First-principles data

Mo (molybdenum) (Im$\bar{3}$m), ordered Ta-for-Mo substitution (1 per 16 Mo sites), neutral Mo15Ta cell of symmetry Pm-3m, in tension along [100], other stresses relaxed
functional: PBEsol
remark: not checked against measurements; earlier instabilities weren't tested
ideal tensile strength (first maximum of the true stress): 29.9 GPa
engineering strain corresponding to the ideal tensile strength: 12.5 %

Ge (germanium) (Fd$\bar{3}$m), ordered Zn-for-Ge substitution (1 per 16 Ge sites), neutral Ge15Zn cell of symmetry F-43m, in tension along [111], other stresses relaxed
functional: HSE06 on r2SCAN geometries
remark: not checked against measurements; a rough estimate, from a coarse k-mesh; earlier instabilities weren't tested
ideal tensile strength estimated at the r2SCAN peak strain: 14.3 GPa

Cu (copper) (Fm$\bar{3}$m), in tension along [211], other stresses relaxed
functional: r2SCAN
remark: this method missed its lab check; in r2SCAN an instability sets in before the peak
ideal tensile strength (first maximum of the true stress): 15.0 GPa
ideal strength normalized by Young's modulus: 0.094

Co (cobalt) (P6$_{3}$/mmc), under a constant hydrostatic pressure of 4 GPa, in tension along [0001], other stresses relaxed, stress and strain counted from the hydrostatic state
functional: PBEsol
remark: not checked against measurements; in PBEsol an instability sets in before the peak
ideal tensile strength (first maximum of the true stress): 44.5 GPa
engineering strain corresponding to the ideal tensile strength: 27.5 %